Computed values

According to PBEsol, the band of the scissor of SiH2 bonded to I and N (one mode per cell) at the reacting site after the step N-H* + SiH2I2 → N-SiH2I* + HI on β-Si3N4(0001) with 6.0 NH2/nm² and 6.0 NH/nm² (1.5 nm² cell) (remark: not checked against measurements; the product may have lower forms; rough, from few k-points) has an integrated IR absorption intensity per cell, summed over both in-plane polarisations of 120 km/mol. According to r²SCAN+rVV10, the band of the rock of SiH3 bonded to Si (2 modes per cell) at the reacting site before the step SiH3* → SiH* + H2(g) (at two bonded surface atoms (Si-SiH3 and Si-H)) on otherwise H-covered Si(110) (1.3 nm² cell) (remark: not checked against measurements; this method's intensities are noisy on Si and Ge, and weak ones by twofold or more) has an out-of-plane IR intensity per cell of 0.9 km/mol. At the PBEsol level, the band of the bend of OH bonded to Si (the lower in wavenumber of 2 such; one mode per cell) at the reacting site after the step O-HfCl3* + H2O → O-HfCl2(OH)* + HCl (earlier: HfCl4 binds at O-H and loses Cl as HCl) on α-cristobalite SiO2(101) with 4.9 single silanols per nm² (1.6 nm² cell) (remark: not checked against measurements; the product may have lower forms; less sure, as it couples to atoms that were held) shows an out-of-plane IR intensity per cell of 48 km/mol. According to rev-vdW-DF2, the band of the O-H stretch of OH bonded to two Al (the higher in wavenumber of 2 such; 2 modes per cell) at the reacting site before the step O-H* + SiH2Cl2 → O-SiH2Cl* + HCl on surface-hydroxylated α-Al2O3(0001) with bridge-bonded OH at an areal density of 15.3 nm⁻² (1.4 nm² cell) (remark: not checked against measurements) has an out-of-plane IR intensity per cell of 20 km/mol. According to PBEsol, the band of the antisymmetric C-H stretch of CH3 bonded to N (the lower in wavenumber of 2 such; 9 modes per cell) at the reacting site after the step O-H* + Hf(NMe2)4 → O-Hf(NMe2)3* + HNMe2 on fully passivated Ge(100)-2×1 with one OH on each dimer atom along one side of the row and one H on each along the other (1.3 nm² cell) (remark: not checked against measurements; the product may have lower forms) has an out-of-plane IR intensity per cell of 97 km/mol. At the PBEsol level, the band of the Hf-O stretch of OH bonded to Hf (mixed with the torsion of OH bonded to Hf; one mode per cell) at the reacting site before the step O-H* + SiMe3Cl → O-SiMe3* + HCl on OH-covered monoclinic HfO2(-111) (2.3 terminal OH nm⁻², 2.3 bridging OH nm⁻²) (1.3 nm² cell) (remark: not checked against measurements) shows an out-of-plane IR intensity per cell of 29 km/mol. According to PBEsol, the band of the antisymmetric deformation of CH3 bonded to N (12 modes per cell) at the reacting site after the step N-H* + Hf(NMe2)4 → N-Hf(NMe2)3* + HNMe2 on AlN(10-10) slab with a single H adsorbed on every top-layer N and a single NH2 on every top-layer Al (0.9 nm² cell) (remark: not checked against measurements; the product may have lower forms; rough, from few k-points) has an integrated IR absorption intensity per cell, summed over both in-plane polarisations of 89 km/mol. According to rev-vdW-DF2, the band of the rock of CH3 bonded to N (mixed with the antisymmetric N-C stretch of CH3 bonded to N; the 2nd highest in wavenumber of 4 such; 13 modes per cell) at the reacting site after the step Hf(NMe2)4 → Hf(NMe2)3* + NMe2* on bare Ru(0001) (1.0 nm² cell) (remark: not checked against measurements; the product may have lower forms) has an out-of-plane IR intensity per cell of 4.9 km/mol. At the rev-vdW-DF2 level, the band of the rock of CH3 bonded to Si (mixed with the Si-O stretch of OH bonded to Si; the highest in wavenumber of 3 such; 4 modes per cell) at the reacting site after the step O-H* + SiMe3(NMe2) → O-SiMe3* + HNMe2 on OH-terminated 4H-SiC(0001) (one OH per surface Si atom) (1.0 nm² cell) (remark: not checked against measurements; an idealized termination; the product may have lower forms) shows an out-of-plane IR intensity per cell of 60 km/mol. At the r²SCAN+rVV10 level, the band of the antisymmetric C-H stretch of CH3 bonded to C (mixed with the antisymmetric C-H stretch of CH2 bonded to C and S; the lower in wavenumber of 2 such; one mode per cell) at the reacting site after the step EtSH → SEt* + H* (EtSH dissociates at a bond to H) on clean Cu(111) (0.9 nm² cell) (remark: not checked against measurements; the product may have lower forms) shows an out-of-plane IR intensity per cell of 1.8 km/mol.